## MgCN2 (space group R-3m), (0001)-plane biaxial strain: +2.25%
GGA-PBEsol results
strain energy: 5.273 meV per atom
avg. in-plane stress (+ = tension): 3.551 GPa

## CaYAuTe3 (space group Cmcm)
PET-MAD-S 1.6 (machine-learned potential) results
ΔEf: -1.34 eV per atom

## CdN6 (space group C2)
GGA-PBEsol results
atomic volume: 14.6 Å3/atom

## Rb2K3AgO2Te (space group Pmm2), (100)-plane biaxial strain: +3%
r²SCAN+D4 results
remark: without LO-TO splitting
highest phonon wavenumber at q = 0 (without LO–TO splitting): 509 cm-1

## LiSrZnF6 (space group P312), (0001)-plane biaxial strain: -0.75%
WC results
atomic volume: 13.4 Å3/atom

## K5InO2S (space group P4/mmm)
SevenNet-l3i5 (machine-learned potential) results
ΔEf: -1.04 eV per atom

## RbRhSe2 (space group R-3m)
r²SCAN-L results
electron effective mass: 0.34 m_e

## Cd2BN2Cl (space group C2/c)
PET-MAD-S 1.6 (machine-learned potential) results
bulk modulus B: 63 GPa

## NbAuAl2 (space group P4/mmm), +2% biaxial strain in the (100) plane, other dimensions held
PBEsol+DMFT results
calculated band gap: 0.00 eV

## Mg2Cu3As (space group R-3m)
MACE-MPA-0 (machine-learned potential) results
remark: without LO-TO splitting
highest phonon wavenumber at q = 0 (without LO–TO splitting): 276 cm-1

## Cs2MoF5 (space group P4/mmm), +1.5% (001) biaxial strain, out-of-plane dimension fixed
HSE results
remark: not the ground state; without LO-TO splitting
highest phonon wavenumber at q = 0 (without LO–TO splitting): 504 cm-1

## ZnCd5Se6 (space group C2)
r²SCAN results
atomic volume: 24.7 Å3/atom

## AgAlCl3Br (space group P1)
r²SCAN results
electron effective mass: 0.46 m_e

## CaZrZnGa (space group F-43m)
SCAN+rVV10 results
ΔEf: -0.27 eV per atom

## CuNiIn3 (space group P3m1)
r²SCAN results
e-ph resistivity at room temperature (I ∥ ab): 6.239 μΩ·cm
phonon resistivity ρph parallel to c at room temperature: 8.938 μΩ·cm
λ: 0.185
mean free path of electrons at room temperature: 23.97 nm

## ordered LiGaS1.5Se0.5 (space group C2)
HSE results
lowest optical phonon frequency at Γ (imaginary shown as negative): 100.1 cm-1